Computed values

cobalt disilicide in Fm3̄m, free-standing (110) nanofilm (thickness 0.75 nm), 4 atomic layers, 300 K, current along [001] / r2SCAN (remark: not checked against measurements) / ballistic electrical conductance per unit width with a rigid -0.2 eV shift of the Fermi level: 6.57 G₀/nm / ballistic electrical conductance per unit width with a rigid -0.1 eV shift of the Fermi level: 6.33 G₀/nm / ballistic electrical conductance per unit width with a rigid +0.1 eV shift of the Fermi level: 6.78 G₀/nm / ballistic electrical conductance per unit width with a rigid +0.2 eV shift of the Fermi level: 6.37 G₀/nm
Cu dissolved interstitially in a-SiCN:H with 21% H, charge +1, Fermi level at mid-gap, mean over cells' lowest sites / DD-PBE0 on r2SCAN geometries (remark: not checked against measurements; the glass is a bond-switching model; the guest binds to a flaw of the glass in some cells; the glass settled further in some cells) / insertion energy relative to an isolated Cu atom: -2.33 eV
Sc-O bond breaking by HF(aq) plus H₃O⁺(aq) in Sc₂O₃ modeled as a Sc(OH)F(H₂O)-OSc(OH)₂(H₂O) cluster, 3 further explicit waters, etchant at 1 mol/L, its parts already together, a path on which the metal first binds the new group / r2SCAN-D4/SMD//B3LYP-D4 (remark: this method missed its lab check; the metal has fewer neighbors than in many solids, so may react far more easily than its film; the metal may hold too few waters; ωB97M-V's barriers on metals are below measured ones; forms with a further bridge, which can be much lower, were left out) / activation free energy at 25 °C (largest rise from the reactants or any earlier minimum): 45.3 kJ/mol / base-10 logarithm of the per-bond Eyring rate in s⁻¹ at 25 °C and a pre-associated etchant concentration of 1 mol L⁻¹: 4.9
bare Si(100), with buckled dimers (p(2×2)), Cl atom (in Cl2Nb; bonded to Nb; one of 2 alike) of reacted NbCl5 (split into Cl2Nb (on Si) and 3 × Cl (on Si)), coverage 0.85 per nm² / r2SCAN ΔSCF on r2SCAN+rVV10 geometries (remark: its lab check passed, but had no case like this; other products may be lower; less sure, as electrons probably drifted into a level that the hole pulls down) / Cl 2p3/2 XPS binding energy referred to the vacuum level of the surface before adsorption and calibrated to a single measured peak: 203.80 eV
bare Rh(111) surface, surface Rh atom (bonded to 9 Rh, and to Ta of the adsorbate; 0.1 Å above the adsorbate-free surface's top heavy atom) beside intact adsorbed Ta(NMe2)5, coverage 1.01 per nm² / PBEsol ΔSCF on r2SCAN+rVV10 geometries (remark: its lab check passed, but had no case like this; at best metastable, as a reacted form is lower) / Rh 3d5/2 core-electron binding energy (CEBE) from E_F on a scale anchored to one measured line: 306.81 eV / Rh 3d5/2 BE shift from the substrate signal: -0.41 eV
β-silicon nitride in P6₃/m, phosphorus substituting for silicon, net spin 1 μB at charge -2 and 0 μB at charge -3 / DD-r2SCAN (remark: it has rearranged away from the named sites; one charge is never the lowest (negative U)) / charge-state transition level (3-/2-) referenced to the VBM: 5.32 eV / charge-state transition level (3-/2-) under the CBM: 1.63 eV
slab model of the tetragonal HfO₂ (110) surface (P42/nmc, free-standing, 6 cation layers), indexed on a 3.6 × 3.6 × 5.2 Å cell, with 2 H2O taken up on each face per 26 Å² cell / r2SCAN+rVV10 (remark: not checked against measurements; it may have no barrier to the lower form; only metastable) / energy measured from the monoclinic (P21/c) bulk and a reservoir of free H₂O at 0 K: 61.0 meV per cation / excess energy over the most stable geometry identified for the same slab: 28 meV per cation
methylated amorphous SiO₂ with 2.8 × 10¹⁴ Si-CH₃/cm² and 1.4 × 10¹⁴ OH/cm² (SiOCH model), reaction O-[C5H10F3Si]* + Ru(EtCp)2 → O-Ru(EtCp)* + [C5H10F3Si]EtCp (Ru(EtCp)2 = bis(ethylcyclopentadienyl)ruthenium) at a full inhibitor layer of (dimethylamino)dimethyl(3,3,3-trifluoropropyl)silane (bound by SiMe2(C2H4CF3)(NMe2) + H* → SiC5H10F3* + C2H7N; 0.7 per nm²), 1.45 nm² cell, gas at 10 Pa / transition-state theory on HSE06-D3(BJ)//r2SCAN+rVV10 (remark: not checked against measurements; a higher saddle may lie on the way; from a constrained structure, not a true saddle; one patch of a glass that a learned potential made; the slab may have a lower form; with estimated vibrations) / log10(r_net / s⁻¹) per site at 150 °C, competing reactions neglected: -39.4 / log10(r_net / s⁻¹) per site at 250 °C, competing reactions neglected: -31.0 / log10(r_net / s⁻¹) per site at 350 °C, competing reactions neglected: -25.4